First-principles data

CH2NH on the γ-TiAl(110) surface terminated by Al
functional: detailed balance with unit sticking on r2SCAN+rVV10//rev-vdW-DF2
remark: the same calculation in rev-vdW-DF2 missed its lab check on binding energies; the slab's lower magnetic state isn't used
log10 of the rate constant for desorption in s⁻¹ at 200 °C: -0.5
log10 of the rate constant for desorption in s⁻¹ at 300 °C: 2.7
log10 of the rate constant for desorption in s⁻¹ at 400 °C: 4.9

Ti(OiPr)4 adsorbed on hydroxylated monoclinic HfO2(-111), with 2.3 terminal OH, 2.3 bridging OH and 2.3 H2O per nm², coverage 0.57 per nm², intact
functional: rev-vdW-DF2//r2SCAN+rVV10
remark: not checked against measurements; a bond of the surface opens
electronic adsorption energy ΔE_ads, exothermic negative: -1.88 eV

gas-phase dissociative ionization e⁻ + SiMe2F2 → SiMe2F⁺ + F + 2 e⁻
functional: CCSD(T)//ωB97X-D3(BJ)
remark: not checked against measurements
thermochemical reaction threshold ΔE(0 K): 13.83 eV

an isolated pair of neutral Ir atoms, lowest electronic state found, head-on collision, by centre-of-mass energy
functional: scalar-relativistic MP2
remark: not checked against measurements; lacks spin-orbit coupling, which matters here; far from CCSD(T), as second order isn't enough
minimum approach distance at an energy of 1 eV: 1.727 Å
minimum approach distance at an energy of 3 eV: 1.686 Å
minimum approach distance at an energy of 10 eV: 1.587 Å

otherwise clean Si(001)-2×1, with one Ge atom in the nearest like top site that isn't bonded to the site, reaction GeH3* → GeH2* + H* (decomposition of an adsorbed fragment; the group's H moves to a surface Si atom that is three or more bonds from its site, and its Ge atom bonds to a surface Ge atom that is two bonds from its site) at the two atoms of one dimer (Si-GeH3 and Si-H), 2.36 nm² cell
functional: rev-vdW-DF2//r2SCAN+rVV10
remark: not checked against measurements; a bare dimer is flat rather than buckled in some state
reaction energy: -0.23 eV
E_rxn to the product, at the best site located: -0.94 eV

La_Al at the 180° (10-10) domain wall in wurtzite AlN, zigzag inversion domain wall IDB*, defect charge 0, one defect in every 93 Å² of wall plane
functional: r2SCAN+rVV10
remark: not checked against measurements; a deeper place may be missing
domain-wall binding energy of the defect (positive = bound): 0.054 eV

reaction Al(Me-amd)(CH3)* → Al(CH3)* + Me-amd* on Al-terminated θ-CuAl2(001), Me-amd: N,N'-dimethylacetamidinate
functional: r2SCAN+rVV10//rev-vdW-DF2
remark: this method puts whole depositions too far uphill
reaction energy for separately adsorbed reactants and products: 0.23 eV

a 3-atom Ir cluster on monolayer WS2, lowest form found, unreacted with the surface
functional: rev-vdW-DF2
remark: the same calculation in r2SCAN+rVV10 missed its lab check; rests on an intact structure that is metastable against reacting with the surface
dissociation energy for loss of one atom as an isolated adatom: 2.56 eV

SiHCl3 adsorbed on the bare a-InGaZnO4 surface (a = amorphous), molecular adsorbate, areal density 0.86 nm⁻²
functional: r2SCAN+rVV10
remark: partly dissociated, with a bond stretched by over 18%; one small patch, and a learned potential made the glass; at best metastable, as a reacted form is lower in r2SCAN+rVV10
shortest Cl-Ga bond length between adsorbate and surface: 2.64 Å
shortest Si-O bond length between adsorbate and surface: 1.65 Å
shortest H-Zn bond length between adsorbate and surface: 1.62 Å
largest change in Si-H bond length on adsorption: 0.294 Å
largest change in Si-Cl bond length on adsorption: 0.177 Å

gaseous GeH3(OtBu)
functional: PBE0-D3(BJ)
μ: 1.14 D
HOMO energy level: -7.57 eV
calculated HOMO–LUMO gap: 7.33 eV
zero-point correction: 391.7 kJ/mol
S°(298 K): 387 J/(mol K)
ω of the strongest IR band (harmonic): 2132 cm^-1

interstitial fluorine in amorphous indium gallium zinc oxide (In:Ga:Zn = 1:1:2), fluoride site in the -1 state, F–cation distances 2.03 Å (Zn), 2.14 Å (Zn), 2.20 Å (In), EF at the CB edge, w.r.t. ½F2
functional: r²SCAN
remark: a learned potential made the glass; not checked against measurements; one site in one model
defect formation energy, q = -1: -3.74 eV

β-Ga2O3 (C2/m), Tc on Ga's site, on the Ga site with 6 O neighbours at a mean 2.00 Å, net spin 2 μB at charge +2 and 3 μB at charge +1
functional: HISS
remark: the carrier changes its orbital on the way; the host also self-traps holes; such barriers missed their lab check, and real ones can be far lower
Eb (Marcus), hole capture, q = +1: 0.00 eV

the gas-phase dissociative electron attachment e⁻ + SnHI2 → SnHI⁻ + I
functional: ωB97M-V//ωB97X-D3(BJ)
remark: not checked against measurements
thermochemical reaction threshold ΔE(0 K): -0.31 eV

(Ca, Zr)-codoped w-GaN with Ca on 8.33% and Zr on 8.33% of cation sites, 0 GPa, one Ga40Ca4Zr4N48 quasirandom supercell, spatially uniform +P to −P switching through P6_3/mmc
functional: r2SCAN+rVV10
remark: this method missed its lab check; real films switch at far lower fields
Ec (intrinsic, max. path slope, forward): 31.4 MV/cm
ideal coercive field from the steepest point of the switching energy profile, backward: 28.3 MV/cm

gas-phase dissociative ionization e⁻ + SnMe2F2 → SnMe2F + F⁺ + 2 e⁻
functional: ωB97M-V//ωB97X-D3(BJ)
remark: not checked against measurements
thermochemical reaction threshold ΔE(0 K): 22.62 eV

perovskite SrTiO3 with 1 Hf for Ti in 4 formula units, (001) film at +3% biaxial strain, space group P2, pseudocubic axes a ≤ b, single domain at 0 K and fixed strain
functional: GGA-PBEsol
remark: the same calculation in r2SCAN+rVV10 missed its lab check; a very soft mode makes the permittivity uncertain normal to the film; for one orientation of the dopants; the cell is polar, so this may be a frozen ferroelectric's response; its symmetry isn't settled; omits the quantum motion that keeps real SrTiO3 non-polar
lower bound on the mean static permittivity: 89
lower bound on the static permittivity normal to the film: 170
εs along a: 51.6
static relative permittivity along the b axis: 51.6
lower bound on the static permittivity along c: 170

the reaction CH2C* → CHC* + H* on Si-terminated TaSi2(10-12)
functional: rev-vdW-DF2
remark: the surface itself rearranges
stretched C-H bond length in the TS geometry (bond breaking): 1.58 Å
TS imaginary mode frequency with a frozen slab (absolute value): 974 cm^-1
Q_ads^TS (Bader, net): -1.48 e
ZPE difference between transition state and initial state: -0.19 eV

zinc blende AlN with Mg on 8.33% of the cation sites and O on 8.33% of the anion sites, stress-free, one quasi-random Al44Mg4N44O4 cell
functional: DFT-LDA
remark: not checked against measurements
total energy difference with respect to the wurtzite phase: 40.8 meV per formula unit

bixbyite indium sesquioxide (Ia-3, cubic), N at an interstitial site (N_i), lowest formation energy configuration for each q
functional: r²SCAN
remark: the supercell may bias an open shell's anisotropy; not checked against measurements
minimum dE_f/dε over defect orientations for biaxial tensile strain in the (001) plane, q = +2, EF at the VBM: -228 meV/%
largest (most positive) strain derivative of the formation energy among defect orientations, (001) biaxial tension, charge state +2, Fermi level at the valence band maximum: -40 meV/%
dE_f/dε for uniaxial stress ∥ [110] (ε > 0 in tension, q = +2, EF = E_VBM, min. over orientations): -87 meV/%
strain coefficient of the formation energy (tension positive) for uniaxial loading along [110] with free lateral relaxation, most positive over orientations, charge +2, Fermi level at EV: 12 meV/%

a-InGaZnO (In:Ga:Zn = 10:1:1), O atom (bonded to 3 In and 1 Ga; to 2 In, 1 Ga and 1 Zn without the defect; 3.68 Å from the defect) at an O vacancy (charge +2; the missing O was bonded to 2 In and 1 Ga; nearest metals In at 2.0 Å, In at 2.2 Å, Ga at 2.3 Å, In at 3.6 Å and Zn at 3.8 Å)
functional: r²SCAN
remark: not checked against measurements; a learned potential made the glass; includes a lasting rearrangement of the glass; without the cell's charged background, about 0.2 eV higher per unit of positive charge; with the core hole its sign may differ
initial-state contribution to the O 1s binding energy shift from the average over O atoms in the defect-free film: 0.00 eV
ΔEB(O 1s, initial state) with respect to the same site in the defect-free cell: 0.06 eV

gas-phase reaction ZnCl2 + H2O → ZnCl(OH) + HCl
functional: PBE0-D3(BJ)
remark: not checked against measurements
298 K reaction enthalpy: 89.6 kJ/mol
reaction entropy change at 298 K, 1 bar: 12 J/(mol K)

4H-carborundum, S incorporated on the Si sublattice (S_Si), 4H polytype, charge 0, on the Si site with 4 C at 1.88 to 1.89 Å, atom: C with 1 S at 1.80 Å and 3 Si at 1.87 to 1.95 Å, 1.8 Å from the defect
functional: PBEsol ΔSCF on r2SCAN geometries
remark: such values missed their lab check
carbon 1s core-electron binding energy minus its value at the same site in the defect-free lattice: 1.19 eV
C 1s core-level binding energy shift relative to the average over C sites in the perfect crystal: 1.16 eV

O solute at the Σ9(114)[1-10] STGB in fcc Rh, one impurity atom per 1.23 nm²
functional: GGA-PBEsol
remark: the same calculation in r2SCAN missed its lab check
lowest segregation energy, referenced to an interstitial site in bulk Rh (negative values favour segregation): -1.30 eV

clean (110) facet of W, (cyclopentadienyl)trimethoxohafnium adsorbed, slab cell with a surface area of 1.13 nm²
functional: r2SCAN+rVV10
non-dissociative adsorption energy (negative if bound): -3.86 eV